DFT results

| formula | case | method | remark | result |
|---|---|---|---|---|
| SiO$_2$ in non-crystalline form | one Kr atom, most stable site in a single supercell, center 3.05 Å from the nearest unperturbed host atom, shortest guest–host distance d(Kr–O) = 3.13 Å, static | r2SCAN+rVV10 | a learned potential made the glass | Bader charge on Kr 0.02 e; largest single-atom displacement of the glass network 0.09 Å; energy cost of deforming the glass 0.03 eV |
| Si$_2$N$_2$O in non-crystalline form | one Kr atom, at one cell's bottleneck, in a ring of 6 Si, 5 N and 1 O atoms, centred 1.72 Å from the nearest atom of the undisturbed glass, closest contact Kr to Si 2.35 Å, at the transition state | r2SCAN+rVV10 | a learned potential made the glass; bonds of the glass change | Bader charge on Kr -0.03 e; largest single-atom displacement of the glass network 0.96 Å; energy cost of deforming the glass 3.54 eV |
| amorphous Si$_{28}$B$_6$P$_4$O$_{75}$ (BPSG, 3 B : 2 P : 14 Si) | one Kr atom, most stable site in a single supercell, center 2.9 Å from the nearest unperturbed host atom, shortest guest–host distance d(Kr–O) = 3.12 Å, static | r2SCAN+rVV10 | the glass is a bond-switching model | Bader charge on Kr 0.02 e; largest single-atom displacement of the glass network 1.08 Å; energy cost of deforming the glass 0.08 eV; host distortion energy retained after the gas is removed 0.04 eV |
| PSG with a cation fraction P/(P + Si) of 1/9 (model Si$_{32}$P$_4$O$_{74}$) | one Kr atom, transition state for passage through the bottleneck of one cell (ring of 9 Si, 1 P and 10 O), centred 2.29 Å from the nearest atom of the undeformed glass, tightest contact Kr to O at 2.78 Å | r2SCAN+rVV10 | the glass is a bond-switching model | Bader charge on Kr 0.02 e; largest single-atom displacement of the glass network 0.71 Å; energy cost of deforming the glass 0.89 eV |